First-principles data

* orthorhombic S₃Sr₂Zn (space group Pnma, orthorhombic), lithium substitutional on strontium, site 4c at 0.24 0.25 0.96: r2SCAN with HSE06 band edges (remark: further charges may be stable) unpaired-spin count for q = +1 0.00, unpaired-spin count for q = 0 1, unpaired-spin count for q = -1 0.00
* C9H21P (space group P-1), N on C's site, site 2i at 0.22 0.33 0.44: r2SCAN+rVV10 with HSE06 band edges unpaired-spin count for q = +1 0.00, unpaired-spin count for q = 0 1, unpaired-spin count for q = -1 0.00
* triclinic BaP₁₀Si₇ (space group P1, triclinic), carbon substitutional on phosphorus, site 1a at 0.35 0.43 0.25: r2SCAN with HSE06 band edges unpaired-spin count for q = 0 1, unpaired-spin count for q = -1 0.00
* Zr3O3N2 (space group Cmcm), Cl on O's site, site 8f at 0 0.04 0.12: r2SCAN with HSE06 band edges unpaired-spin count for q = +1 0.00, unpaired-spin count for q = 0 1, unpaired-spin count for q = -1 0.00
* Cs2RbInP2 (space group Ibam), interstitial P: r2SCAN+rVV10 with HSE06 band edges unpaired-spin count for q = +2 1, unpaired-spin count for q = +1 0.00, unpaired-spin count for q = 0 1, unpaired-spin count for q = -1 0.00
* hexagonal Be₃F₉RbZn (space group P-6c2, hexagonal), beryllium self-interstitial: r2SCAN with HSE06 band edges (remark: further charges may be stable) unpaired-spin count for q = +2 0.00, unpaired-spin count for q = +1 1, unpaired-spin count for q = 0 0.00
* c-silicon, substitutional cerium: r2SCAN with HSE06 band edges unpaired-spin count for q = +1 1, unpaired-spin count for q = 0 2, unpaired-spin count for q = -1 1
* cubic Ba₂AlNbO₆ (barium aluminum niobate) (space group Fm-3m, cubic), oxygen self-interstitial: r2SCAN with HSE06 band edges unpaired-spin count for q = +2 0.00, unpaired-spin count for q = +1 1, unpaired-spin count for q = 0 0.00, unpaired-spin count for q = -1 1, unpaired-spin count for q = -2 0.00
* monoclinic AsRuSe (space group P2₁, monoclinic), nitrogen substitutional on selenium, site 2a at 0.16 0.37 0.57: r2SCAN with HSE06 band edges (remark: further charges may be stable) unpaired-spin count for q = +1 0.00, unpaired-spin count for q = 0 1, unpaired-spin count for q = -1 0.00
* orthorhombic BaIn₂Se₄ (space group Fddd, orthorhombic), potassium substitutional on barium, site 8b at 0.12 0.12 0.62: r2SCAN+rVV10 with HSE06 band edges (remark: further charges may be stable) unpaired-spin count for q = 0 1, unpaired-spin count for q = -1 0.00
* beta-thorium tetrachloride, tantalum substitutional on thorium: r2SCAN+rVV10 with HSE06 band edges unpaired-spin count for q = +1 0.00, unpaired-spin count for q = 0 1, unpaired-spin count for q = -1 2
* SrCu2GeS4 (space group P3221), interstitial H: r2SCAN with HSE06 band edges unpaired-spin count for q = +1 0.00, unpaired-spin count for q = 0 1, unpaired-spin count for q = -1 0.00